formula; symmetry; functional; shear modulus [GPa]; Young's modulus [GPa]; Poisson ratio; density [g/cm³]; hydrostatic bulk modulus [GPa]; universal anisotropy index
monoclinic Ta₆NbW₂; C2/m; r²SCAN; 70.7; 191; 0.35; 16.3; 218; 0.03
orthorhombic NaMg₂IO₆; Pnnm; r²SCAN; 72.6; 181; 0.24; 4.27; 117; 0.07
monoclinic ZrSnSe₃; C2/m; r2SCAN+rVV10; 15.2; 38.9; 0.28; 5.12; 27.9; 1.6
Rh3Ir2Pd; P4/mmm; r²SCAN; 153; 389; 0.27; 15.7; 286; 0.17
hexagonal Sc₃CuAl₃Sn₂; P6̄2m; r²SCAN; 50.6; 127; 0.26; 4.93; 86.5; 0.20
monoclinic Ba₂CuSb₂; C2/m; r2SCAN+rVV10; 25.7; 64.0; 0.24; 5.88; 41.5; 0.26
rhombohedral Sc₃Ag₂Al₇; R3̄m; r²SCAN; 64.9; 160; 0.23; 4.19; 98.1; 0.05
orthorhombic Zr₃Ir₂CuZnAl₂; Amm2; r²SCAN; 62.1; 165; 0.33; 9.17; 158; 2.5